Al(100) + 18.9 H/nm² (adsorbed on the bare surface), removal of one surface atom as AlH3(g), 1.27 nm² cell
functional: rev-vdW-DF2//r²SCAN+rVV10
remark: not checked against measurements; an upper bound
ΔE_rem (minimum over sites found, any ligands supplied by the surface): 1.53 eV

amorphous mixed oxide of indium, gallium and zinc in the atomic proportions 10:1:1, O atom (neighbours Ga at 1.86 Å (which has 3 O), Zn at 2.08 Å (4 O), In at 2.20 Å (5 O), In at 2.39 Å (6 O); 2.21 Å from the defect) at an O vacancy (charge +1; the missing O was bonded to 2 Ga and 1 Zn; nearest metals Ga at 1.8 Å, Ga at 1.9 Å, Zn at 2.1 Å, Ga at 3.2 Å and In at 3.5 Å)
functional: LAK on r²SCAN geometries
remark: not checked against measurements; a learned potential made the glass; it may ionize in a larger cell; this form is never the stable one in HSE06
isotropic hyperfine interaction constant of the ¹⁷O nucleus: -65.9 MHz
smallest-magnitude ¹⁷O A-tensor principal component: -57.4 MHz
principal ¹⁷O HFCC (middle in magnitude): -57.7 MHz
principal ¹⁷O hyperfine coupling constant of largest magnitude: -82.4 MHz

a-Si3N4 surface bearing 4.3 NH2 groups and 4.3 NH groups per nm², (cyclopentadienyl)tris(dimethylamido)hafnium adsorbed on a full inhibitor layer of trichloro(propyl)silane (bound by Si(nPr)Cl3 + H* → SiC3H7Cl2* + HCl; 2.6 per nm²), 1.16 nm² cell
functional: r²SCAN+rVV10
remark: one patch of a glass that a learned potential made; the slab has a lower form
shortest H–Cl distance between the molecule and an inhibitor (H in the molecule, Cl in the inhibitor): 2.73 Å
vertical position of the precursor's Hf atom relative to the topmost non-hydrogen atom of the unperturbed layer, positive above: 1.6 Å
Bader charge of the adsorbate: 0.01 e

the gas-phase dissociative electron attachment e⁻ + AsMe2(NHMe) → AsMe2⁻ + NHMe
functional: B2GP-PLYP-D3(BJ)//ωB97X-D3(BJ)
remark: not checked against measurements
thermochemical threshold at 0 K: 2.05 eV

dissociation of adsorbed SiCH3 into adsorbed CH3 and Si on Cu(111)
functional: rev-vdW-DF2
remark: not checked against measurements
reaction energy with each species adsorbed separately: 1.12 eV

amorphous InGaZnO4 (a-InGaZnO4), O atom (bonded to 2 Ga and 1 Zn; 2.86 Å from the defect) at interstitial H (charge -1; as H on metal; nearest metals In at 1.8 Å, In at 2.0 Å, Ga at 2.7 Å, Zn at 2.7 Å and Zn at 3.0 Å)
functional: r²SCAN
remark: such values missed their lab check; a learned potential made the glass; usually not the lowest form at this charge; includes a lasting rearrangement of the glass
¹⁷O C_Q: 4.26 MHz
ηQ: 0.36

(2,4-dimethylpentadienyl)(ethylcyclopentadienyl)ruthenium adsorbed on α-cristobalite SiO2(101) with 4.9 single silanols per nm², coverage 0.61 per nm², intact
functional: r²SCAN+rVV10
deformation energy of the surface: 0.19 eV
ΔE_def of the adsorbate: 0.06 eV
adsorbate-surface interaction energy E_int at the adsorbed geometry: -1.30 eV
nonlocal correlation contribution to the adsorption energy (dispersion): -0.52 eV

reaction of HF with Ge(OH)3(NHGeH3) in water to give GeH3(NH2) and GeF(OH)3, undissociated molecules at 1 mol/L in pure water, no explicit solvent
functional: r²SCAN-D4/SMD//B3LYP-D4
remark: checked against only a few measurements; the continuum hydrates HF too weakly
Gibbs free energy of reaction at 25 °C: -42.7 kJ mol⁻¹

LaPt4In (space group F-43m), r2SCAN structure
functional: HSE
mean Fermi velocity vF: 4.85 ×10⁵ m/s

SiO2-on-silicon system with (001) substrate orientation, Si atom (bonded to 1 Cl at 2.06 Å and 3 Si at 2.32 to 2.41 Å; bonded to the added Cl; 0.8 Å into the Si from the interface) at a Si dangling bond (backed by three Si, a model of the Pb1 centre) with added Cl (charge 0; at the interface) in a stack
functional: PBEsol ΔSCF on HSE06 geometries
remark: atoms' shifts narrowly missed their lab check; one small model of the interface; the frozen core made Si's shifts 12% too large in test molecules
Si 2p binding energy shift with respect to the same atom without the defect: 0.64 eV
Si 2p core-level shift in the initial-state approximation, with respect to the same atom in the absence of the defect: 0.67 eV
core-hole screening contribution to the Si 2p shift with respect to the same atom in the absence of the defect: -0.03 eV

non-crystalline ZrO2, one H2 molecule, at one cell's bottleneck, centred 1.32 Å from the nearest atom of the undisturbed glass, closest contact H to O 1.65 Å
functional: rev-vdW-DF2 on r²SCAN+rVV10 geometries
remark: not checked against measurements; a learned potential made the glass; bonds of the glass change; for the intact gas, which may also react with the glass; the gas reacts beyond the saddle; a lower path may be missing
permeation barrier (highest point on the lowest-barrier path through the glass, relative to the free gas): 2.22 eV
Ea for diffusion (highest transition state on the easiest route through the glass vs. the most stable site): 2.08 eV

stepped H-terminated 4H-SiC(000-1) surface with bilayer-high steps, reaction AlCH3(g) + H* → AlH(CH3)* (insertion in a surface bond) at a surface Si atom at a step's edge, 2.62 nm² cell
functional: r²SCAN+rVV10
TS distance between the Al and Si atoms that become bonded: 2.45 Å
TS distance between the Al and H atoms that become bonded: 1.68 Å
TS bond length of the Si–H bond that is cleaved: 1.98 Å
lower bound on the size of the imaginary frequency along the reaction coordinate at the TS: 341 cm⁻¹

clean Ge(001)-2x1, reaction SiH4(g) → SiH3* + H* (dissociative adsorption; SiH3 goes to the Sn atom and H to the Ge atom) at the two atoms of one dimer (bare Ge and bare Sn), 2.56 nm² cell
functional: r²SCAN+rVV10
remark: the saddle covers only part of the step
ZPE shift of the forward reaction barrier, from the adsorbed state: -0.04 eV
ΔZPE of the transition state relative to the separated reactants: -0.01 eV

stannite Cu2ZnGeTe4, r2SCAN structure
functional: PBEsol + Boltzmann transport with a constant relaxation time
remark: the same calculation in r2SCAN missed its lab check on Hall coefficients for a constant mean free path; without dispersion, so weakly bound layers or chains may lie too far apart; its Fermi surface is small, so slight doping could change this greatly; it has a gap, or nearly one, in some functional, so may be no metal; a component's sign depends on the scattering that is assumed
ordinary Hall coefficient R0 at 295 K in a weak field parallel to a (negative for electron-like carriers): -111 ×10⁻¹⁰ m³/C
ordinary Hall resistivity per unit field ρH/B at 295 K for weak B along c (negative for electron-like conduction): -172 ×10⁻¹⁰ m³/C
direction-averaged ordinary low-field Hall coefficient RH at 295 K (negative for electrons): -131 ×10⁻¹⁰ m³/C

acetylacetone (enol) adsorbed on Si(100)-(2×1), with one Cl on each dimer atom, coverage 0.85 per nm², intact
functional: RPA+rSE@PBEsol//r²SCAN+rVV10
remark: not checked against measurements
adsorption energy E_ads (negative = exothermic): -0.38 eV

gas-phase dissociation GaCl3(CO)⁻ → GaCl2(CO)⁻ (as loosely held pieces) + Cl
functional: ωB97M-V//ωB97X-D3(BJ)
remark: not checked against measurements
ΔE of dissociation at 0 K: 2.99 eV

amorphous mixed oxide of indium, gallium and zinc in the atomic proportions 1:1:4, Ga atom (bonded to 4 O; 3.35 Å from the defect) at an O vacancy holding one H (charge +1; as H on metal; the missing O was bonded to 4 Zn; nearest metals Zn at 1.9 Å, Zn at 2.1 Å, Zn at 2.4 Å, Zn at 2.8 Å and Zn at 2.9 Å)
functional: r²SCAN
remark: such values missed their lab check; a learned potential made the glass
gallium-71 quadrupolar coupling C_Q: 15.0 MHz
ηQ: 0.87

bare Mo(110) surface, surface Mo atom (bonded to H and 10 Mo, and to C and Mo of the adsorbate; 0.1 Å above the adsorbate-free surface's top heavy atom; one of 2 alike) beside reacted Mo(C6H6)2 (split into C12H11Mo (on Mo) and H (on Mo)), coverage 0.89 per nm²
functional: r²SCAN on r²SCAN+rVV10 geometries
remark: other products may be lower
ground-state QTAIM charge of Mo: 0.21 e
Mo Bader charge (core-hole state, incl. hole charge): -0.25 e

fivefold site on the (100) surface of ScF3, reaction ScCl* + 2 F* → Sc vacancy + ScF2Cl(g) at a top Sc atom (originally bonded to 5 F), 1.62 nm² cell
functional: HSE06-D3(BJ)//r²SCAN+rVV10
remark: not checked against measurements; the vacancy's form may be peculiar to r2SCAN+rVV10
desorption energy of the volatile etch product: 5.84 eV

OH neutral loss (PO(OH)⁻ → PO⁻, gas phase)
functional: ωB97M-V//ωB97X-D3(BJ)
remark: not checked against measurements
ΔE of dissociation at 0 K: 4.00 eV

amorphous mixed oxide of indium, gallium and zinc in the atomic proportions 1:3:2, O atom (of a hydroxyl; neighbours Zn at 1.96 Å (which has 4 O), In at 2.11 Å (6 O); H at 0.985 Å; 0.98 Å from the defect) at an O vacancy holding two H (charge +2; as one H on metal and a hydroxyl; the missing O was bonded to 2 Ga and 1 Zn; nearest metals Ga at 1.7 Å, Zn at 1.9 Å, Ga at 2.5 Å, Ga at 3.1 Å and In at 3.5 Å)
functional: r²SCAN
remark: not checked against measurements; a learned potential made the glass; without the cell's charged background, about 0.2 eV higher per unit of positive charge; with the core hole its sign may differ
initial-state oxygen 1s core-electron binding energy minus its mean value in the film without defects: 0.41 eV
O 1s binding energy shift without final-state effects, relative to the same atom in the absence of the defect: 1.36 eV

an isolated pair of neutral B and Cs atoms, lowest electronic state found, head-on collision, by centre-of-mass energy
functional: scalar-relativistic CCSD(T)
remark: not checked against measurements
distance of closest approach r0 at E = 3000 eV: 0.2602 Å

Laves phase CsBi2 (space group Fd-3m), r2SCAN structure
functional: LAK
remark: without dispersion, so weakly bound layers or chains may lie too far apart
product of bulk resistivity and electron mean free path, ρ₀λ, for constant mean free path: 15.2 ×10⁻¹⁶ Ω m²

clean Si(001)-2x1, reaction Si2H6(g) → Si2H5* + H* (dissociative adsorption) at the two atoms of one dimer (bare Ge and bare Ge), 2.36 nm² cell
functional: transition-state theory on r²SCAN+rVV10
remark: this method missed its lab check on barriers
log10 of the surface reaction rate constant in s⁻¹, starting from the adsorbed state, at 800 °C: 9.8
log10 of the surface reaction rate constant in s⁻¹, starting from the adsorbed state, at 1000 °C: 10.2

aqueous cleavage of the Si-H bond of Si(BH3⁻)(SiH3)(OH)-H (a cluster model of silicon with boron) by HF, 3 further explicit waters, etchant at 1 mol/L, associative path
functional: PBE0-D3(BJ)/SMD//B3LYP-D4
remark: this method missed its lab check; the change with temperature is unreliable
log10 of the reaction rate per bond in 1/s from the Eyring equation at 80 °C with 1 M etchant: -4.2

H2_ads on rhodium (211)
functional: detailed balance with unit sticking on RPBE//rev-vdW-DF2
remark: the same calculation in rev-vdW-DF2 missed its lab check on binding energies
log10(k_des/s⁻¹) at 200 °C: 10.5
log10(k_des/s⁻¹) at 300 °C: 11.1
log10(k_des/s⁻¹) at 400 °C: 11.5

ZrNiP2 (space group P4/nmm)
functional: r²SCAN + Boltzmann transport with electron-phonon scattering
remark: this method missed its lab check on Hall coefficients for a constant mean free path; so anisotropic that a polycrystal's value can lie far from the mean
ordinary Hall coefficient R0 at 295 K in a weak field parallel to a (negative for electron-like carriers): 0.218 ×10⁻¹⁰ m³/C
ordinary Hall resistivity per unit field ρH/B at 295 K for weak B along c (negative for electron-like conduction): -3.08 ×10⁻¹⁰ m³/C
direction-averaged ordinary low-field Hall coefficient RH at 295 K (negative for electrons): -0.882 ×10⁻¹⁰ m³/C
lattice-scattering-limited Hall mobility at 295 K based on averages over directions: 3.4 cm²/Vs

the gas-phase reaction AlMe2(OtBu) → AlMe(OtBu) + Me
functional: PBE0-D3(BJ)
remark: not checked against measurements
BDE at 298 K: 331.4 kJ mol⁻¹
entropy of reaction, ΔS_rxn (T = 298 K, P = 1 bar): 155 J/(mol K)

O vacancy with 2 added F atoms near the amorphous Al2O3/bixbyite In2O3(001) interface, 7.3 Å into the bixbyite In2O3 from interface 1
functional: HISS
remark: one site in one model; not checked against measurements
E_bind(2 F) referenced to free atoms, positive for binding, q = 0 for both initial and final states: 9.76 eV
binding energy (positive if bound) relative to 2 free F atoms (Fermi level at the VBM of bixbyite In2O3): 3.03 eV
binding energy (positive if bound) relative to 2 free F atoms (Fermi level at mid-gap of bixbyite In2O3): 6.58 eV
binding energy (positive if bound) relative to 2 free F atoms (Fermi level at the CBM of bixbyite In2O3): 9.76 eV

gas-phase reaction MoOF4 + cyclo[OSiH2OSiH2OSiH2OSiH2] → MoO(OSiH2OSiH2OSiH2OSiH2F)F3, second reactant: a molecular model of a siloxane ring of four Si; surface modeled: silica
functional: ωB97M-V//ωB97X-D3(BJ)
remark: not checked against measurements; the new group bends back onto the metal, which a surface may not allow
enthalpy of reaction at 298 K: -72.9 kJ mol⁻¹
ΔG_rxn (100 °C, 1 bar): -5.2 kJ mol⁻¹
ΔG_rxn (200 °C, 1 bar): 12.6 kJ mol⁻¹
ΔG_rxn (300 °C, 1 bar): 30.0 kJ mol⁻¹
ΔG_rxn (400 °C, 1 bar): 47.2 kJ mol⁻¹

amorphous In-Ga-Zn oxide (In:Ga:Zn = 3:2:1), Zn atom (bonded to 4 O; 3.24 Å from the defect) at interstitial H (charge +1; as a hydroxyl; nearest metals In at 2.6 Å, Ga at 2.6 Å, In at 2.8 Å, In at 3.1 Å and In at 3.1 Å)
functional: HSE06 on r²SCAN geometries
remark: such values missed their lab check; a learned potential made the glass; includes a lasting rearrangement of the glass
⁶⁷Zn quadrupole coupling constant (C_Q): 18.6 MHz

Ruddlesden-Popper Ca3Hf2O7, (001) film at -2% biaxial strain, space group Cmc21, the ideal Ruddlesden-Popper cell's axes a ≤ b
functional: LDA
remark: the same calculation in PBEsol on the r2SCAN+rVV10 structure missed its lab check
optical relative permittivity parallel to a: 4.27
ε∞ along b: 4.27
ε∞ (E ∥ c): 4.21